Calculated properties

amorphous indium zinc oxide with an atomic In:Zn ratio of 1:2, In atom (bonded to 6 O; 3.47 Å from the defect) at an O vacancy (charge +2; the missing O was bonded to 3 In and 1 Zn; nearest metals In at 2.2 Å, Zn at 2.2 Å, In at 2.5 Å, In at 2.5 Å and Zn at 3.2 Å) by HSE06 on r2SCAN geometries (remark: such values missed their lab check, which had only other elements; a learned potential made the glass; includes a lasting rearrangement of the glass) => ¹¹⁵In NMR quadrupolar coupling parameter C_Q -153 MHz
hafnium zirconate (space group #7), defect pair of a titanium-on-hafnium substitution and an interstitial hydrogen atom, polar orthorhombic phase, Hf and Zr in alternate (001) planes, charge 0, C1 symmetry, local vibrational mode: the 3rd highest of 3, a bend or wag of H across its bond to O by r²SCAN (remark: may lie within the host's longitudinal optical band) => harmonic frequency 796 cm^-1, harmonic wavenumber after ¹⁶O → ¹⁸O isotopic substitution of one oxygen atom 0.97 Å from the defect's hydrogen 793 cm^-1
an N vacancy with added 2 H near the interface of Al2SiO5 on GaN(0001), 1.5 Å into the GaN from interface 1, the Ga face, (0001), of GaN against Al2SiO5 by TASK (remark: one site in one model; a metastable level in HSE06; includes a wider rearrangement of the stack; its depth differs with its charge; the same calculation in HSE06 missed its lab check) => ε(+2/+1) − E_VBM, GaN 0.34 eV
Dy2O3 (space group Ia-3), La on Dy's site, on the 8a site with 6 O neighbours at a mean 2.28 Å by HSE06 (remark: a further charge may be stable) => highest thermodynamically stable charge state 0.00 e, lowest charge state that is stable -1 e
H interstitial near the interface of a-SiO₂ and the (010) face of β-phase Ga₂O₃, z = 1.6 Å into a-SiO₂ (z = 0 at interface 2), nearest bonded atoms 1 O at q = +1 and 1 Ga at q = -1 by HSE06 (remark: one site in one model) => net spin moment of the cell at charge +1 0.00 Bohr magnetons, length of the shortest bond formed by the H atom, with O, charge state +1 1.034 Å, IAO atomic charge of H for the defect in charge state +1 0.40 e
beta-gallia (space group #12), defect pair of a fluorine-on-oxygen substitution and a magnesium-on-gallium substitution, charge 0, on the O site with 3 Ga at 1.84 to 1.94 Å and the Ga site with 6 O at 1.94 to 2.07 Å, atom: F with 2 Ga at 1.91 to 2.17 Å and 1 Mg at 2.11 Å, part of the defect by r²SCAN => net Bader charge on F in the ground state -0.81 e
the gas-phase dissociation Te(OH)(OtBu)⁻ → Te(OH) + OtBu⁻ by ωB97M-V//ωB97X-D3(BJ) (remark: not checked against measurements) => dissociation energy at 0 K 1.70 eV
HfO2 (space group Pca21), Sc on Hf's site next to Si on Hf's site, charge -2, spin 1/2, about C1 symmetry, nucleus: O with 3 Hf at 2.07 to 2.18 Å, 2.58 Å from the atom with the most spin by DD-PBE0 on HSE06 geometries (remark: the electron may be partly the host's own) => a_iso(¹⁷O) -23.9 MHz, ¹⁷O anisotropic hfi parameter (A∥ − a)/2 -3.44 MHz, ¹⁷O nuclear quadrupole coupling e²Qq/h 1.59 MHz, Voronoi spin population of the atom 0.034 electrons
SiHBr₃(ads) → SiBr₃(ads) + H(ads) on clean Si-terminated ZrSi₂(021), axes c < a < b by harmonic transition-state theory on r2SCAN+rVV10//rev-vdW-DF2 (remark: the same calculation in rev-vdW-DF2 missed its lab check on barriers) => 200 °C forward rate constant, log10(k/s⁻¹) 11.1, 300 °C forward rate constant, log10(k/s⁻¹) 11.4, 400 °C forward rate constant, log10(k/s⁻¹) 11.5, log10 of the reverse reaction rate per site in s⁻¹ at unit coverages and 300 °C -1.8, log10 of the reactive sticking coefficient at 300 °C -1.4
initially unpassivated gold (100) surface with chlorine adsorbed to an areal density of 3.0 atoms/nm², reaction 1/2 Cl2(g) → Cl(surface), 1.34 nm² supercell by rev-vdW-DF2//r2SCAN+rVV10 (remark: r2SCAN+rVV10 missed its lab check) => average reaction energy from zero to this coverage -1.31 eV, incremental reaction energy, averaged from 0.7 per nm² up to this coverage -1.31 eV
the gas-phase reaction Ru(cymene) + C6H5OH → RuH(OC6H5)(cymene), second reactant: a molecular model of a phenolic hydroxyl; surface modeled: an oxidised carbon mask, or a resist; cymene: p-cymene by PW6B95-D3(BJ)//ωB97X-D3(BJ) (ωB97X-V for some structures) (remark: not checked against measurements; another of the model's groups binds in the highest saddle, which may lie too low) => ΔH‡(298 K) relative to separated reactants on the singlet surface -64.3 kJ mol⁻¹
tetragonal strontium titanium oxide, osmium-on-titanium substitution, charge -1, spin 1/2, about C4h symmetry, nucleus: O with 2 Ti at 1.94 to 1.98 Å and 2 Sr at 2.67 to 2.70 Å, 4.26 Å from the atom with the most spin, mean of 4 alike by HSE06 (remark: some of the distortion may be the host's own) => a_iso(¹⁷O) -0.54 MHz, ¹⁷O anisotropic hfi parameter (A∥ − a)/2 -0.57 MHz, ¹⁷O nuclear quadrupole coupling e²Qq/h -1.13 MHz, asymmetry parameter η 0.03, Voronoi spin population of the atom 0.003 electrons, integrated p spin density inside the atomic PAW sphere 0.002 electrons
amorphous indium gallium oxide with an atomic In:Ga ratio of 1:2, O atom (bonded to 2 In and 2 Ga; 3.43 Å from the defect) at interstitial H (charge -1; as a hydroxyl; nearest metals Ga at 2.5 Å, Ga at 2.6 Å, In at 2.7 Å, In at 3.2 Å and Ga at 3.2 Å) by LAK on r2SCAN geometries (remark: such values missed their lab check; a learned potential made the glass; metals trap two of the electrons, and in HSE06 such forms are almost never as stable as charge +1) => ¹⁷O QCC (C_Q) -2.46 MHz
solid Os(C5H4Br)(C5H5) (C5H4Br has SMILES Brc1ccc[cH-]1), molecular crystal, space group P21/m, 2 formula units per primitive cell, hypothetical packing copied from the Ru analogue by rev-vdW-DF2 (remark: this method missed its lab check on differences between like compounds; probably too high, as the crystal has no thermal expansion or disorder) => entropy of sublimation at 298 K and 1 bar 206 J/(mol K)
cubic RuTi (space group #221), zirconium diffusion via vacancies, on the Ti sublattice, in a pair with one Ti vacancy by PBEsol on r2SCAN geometries (remark: not checked against measurements) => E_b(solute–vacancy), with E_b > 0 for attraction 0.15 eV
substitutional Ir at the Si site 2.6 Å below the Si-terminated (011) surface of MnP-type RhSi, indices refer to a cell with b < a < c by rev-vdW-DF2 => height of the iridium atom over the uppermost atoms of the pristine surface -2.33 Å, Ir off-centering distance 0.32 Å, shortest d(Ir–Si) 2.40 Å, shortest d(Ir–Rh) 2.60 Å, Ir Bader charge -0.66 e, max. host atom displacement 0.54 Å